First-principles data

Crystal; Symmetry; Method; Result
CoPtSi4; P4/mmm; r²SCAN; mean ε2 over 800–2500 nm (interband only, no Drude term) 25
IrInSe₃; R3̄, No. 148; r²SCAN+SOC; "hole-band spin splitting 0.00 meV; spin-splitting coefficient α_VB 0.00 eV Å; spin-orbit-induced spin splitting in the conduction band 0.00 meV; SOC-induced spin-splitting parameter α (conduction band) 0.00 eV Å"
ZnCaTeO₅; C2/c, No. 15; r²SCAN; mean atomic volume 12.9 A^3/atom
Sc8CTe4Se3; R-3m; r²SCAN; "number of electrons in occupied 3d states per Sc atom 1.9; occupied Sc 3d band center relative to the Fermi level -2.91 eV; number of electrons in occupied 2p states per C atom 3.5; occupied C 2p band center relative to the Fermi level -2.99 eV; number of electrons in occupied 5s states per Te atom 1.7; occupied Te 5s band center relative to the Fermi level -12.29 eV"
Pd₂Ba₆S; P2₁/c, No. 14; r²SCAN; mean atomic volume 43.6 A^3/atom
GaNi₅Sb; P4/mmm, No. 123; r²SCAN; "Ni 3d PDOS at E_F (states/eV/Ni atom) 0.38; Ga 4s PDOS at E_F (states/eV/Ga atom) 0.022; Ga 4p PDOS at E_F (states/eV/Ga atom) 0.15; Sb 5s PDOS at E_F (states/eV/Sb atom) 0.013; Sb 5p PDOS at E_F (states/eV/Sb atom) 0.19"
La₄CBiSb; Cmcm, No. 63; r²SCAN+rVV10; "occupied Bi 6s band center relative to the Fermi level -11.00 eV; number of electrons in occupied 6p states per Bi atom 3.7; occupied Bi 6p band center relative to the Fermi level -2.54 eV; number of electrons in occupied 5s states per Sb atom 1.5; occupied Sb 5s band center relative to the Fermi level -9.37 eV; number of electrons in occupied 5p states per Sb atom 3.8"
TaSeS; P3̄m1, No. 164; r²SCAN+rVV10; "logarithmic derivative of the magnetic moment with respect to volume 0.82; inverse volume compressibility 35.4 GPa"
AgNdBaS₃; Cmcm, No. 63; r²SCAN+rVV10; "effective electron mass in the a direction 0.44 m_0; electron effective mass along the b axis 0.97 m_0; electron effective mass along c 1.1 m_0"
MnSrO₃; C2/c, No. 15; r²SCAN+U; "convex hull distance ΔE_hull 45 meV atom⁻¹; D_calc 5.07 g cm⁻³"
ScMgB4; P6/mmm; r²SCAN; N(E_F) 0.15 per eV per atom
KCo(HCO₂)₃; C2/c, No. 15; r²SCAN+U; "shortest H–C bond length 1.10 Å; shortest C–O bond length 1.25 Å; shortest Co–O bond length 2.10 Å; shortest K–O bond length 2.74 Å"
C₁₄H₁₄F₃NO₃; P1̄, No. 2; r²SCAN+rVV10; "number of electrons in occupied 2p states per C atom 2.6; barycentre of the filled part of the C 2p band referenced to the valence band edge E_v -5.38 eV; number of electrons in occupied 1s states per H atom 0.7; barycentre of the filled part of the H 1s band referenced to the valence band edge E_v -5.92 eV; number of electrons in occupied 2p states per O atom 4.5; barycentre of the filled part of the O 2p band referenced to the valence band edge E_v -3.60 eV"
V(SO4)F3; Pbcn; r²SCAN+rVV10; "electron effective mass along c 1.5 m_0; electron effective mass along the b axis 11 m_0"
Cs₂PtC₄N₄Br₂; C2/c, No. 15; r²SCAN; "b-axis hole effective mass 2.8 m_0; m_h* (∥ c) 6.0 m_0"
AlMgAc₃S₇; P6₃, No. 173; r²SCAN; "principal component of the electric field gradient at the magnesium site -0.093 ×10²¹ V/m²; Mg quadrupolar asymmetry parameter η_Q 0.00; magnitude of the Mg quadrupole coupling constant 0.446 MHz; highest nuclear quadrupole resonance frequency of magnesium 0.134 MHz; principal component of the electric field gradient at the aluminum site -0.53 ×10²¹ V/m²; Al quadrupolar asymmetry parameter η_Q 0.00"